First-principles data

[DFT (r2SCAN)] Au2 S1 Se2 Si1 (space group Cmc21, no. 36): reciprocal of the direction-averaged inverse hole effective mass = 0.833 m₀
[DFT (PBEsol)] NaAuO2 (space group Cmcm), +2% uniaxial strain along [010] (remark: doubtful): reciprocal of the direction-averaged inverse hole effective mass = 2.080 m₀
[PBEsol+D3(BJ)] Ge2 N2 O1 (space group Imm2, no. 44), (100) plane strained biaxially by +1%: reciprocal of the direction-averaged inverse hole effective mass = 1.329 m₀
[DFT (PBEsol)] Al2 La1 O6 Sc1 (space group P4/mmm, no. 123), 3 GPa: reciprocal of the direction-averaged inverse hole effective mass = 0.823 m₀
[DFT (r2SCAN)] Al3 As3 In4 Sb4 (space group Imm2, no. 44): reciprocal of the direction-averaged inverse hole effective mass = 0.121 m₀
[MS2] CoI2, sheet, on the lattice of CdI2 (remark: doubtful): reciprocal of the direction-averaged inverse hole effective mass = 0.984 m₀
[DFT (r2SCAN)] Ga1 O4 Sb1 (space group C2/m, no. 12), +0.75% shear deformation between [010] and [001] (remark: doubtful): reciprocal of the direction-averaged inverse hole effective mass = 6.334 m₀
[EV93] Ba2 Br3 I3 Pb1 (space group P-62c, no. 190): reciprocal of the direction-averaged inverse hole effective mass = 2.897 m₀
[mBEEF] Hg2 Pb1 Se4 Zn1 (space group R3m, no. 160): reciprocal of the direction-averaged inverse hole effective mass = 0.291 m₀
[DFT (PBEsol)] Ca2 O8 S1 Te1 (space group P-4m2, no. 115) (remark: doubtful): reciprocal of the direction-averaged inverse hole effective mass = 8.109 m₀
[LAK] O4 Sc1 Ta1 (space group P21, no. 4) (remark: doubtful): reciprocal of the direction-averaged inverse hole effective mass = 3.171 m₀
[GLLB-SC] Br4 O1 W1 (space group I4, no. 79), (001) plane strained biaxially by -0.75%: reciprocal of the direction-averaged inverse hole effective mass = 0.822 m₀
[WC] Ga2 Mg1 S2 Se2 (space group C2, no. 5), in the MgAl2Se2S2 lattice (remark: doubtful): reciprocal of the direction-averaged inverse hole effective mass = 0.837 m₀
[BEEF-vdW] H1 K1 P1 (space group P1, no. 1): reciprocal of the direction-averaged inverse hole effective mass = 2.301 m₀
[DFT (r2SCAN)] ordered Sc2Te0.5Se2.5 (space group C2, no. 5): reciprocal of the direction-averaged inverse hole effective mass = 0.408 m₀
[TM] Ac2 H4 Se1 (space group R-3m, no. 166): reciprocal of the direction-averaged inverse hole effective mass = 0.424 m₀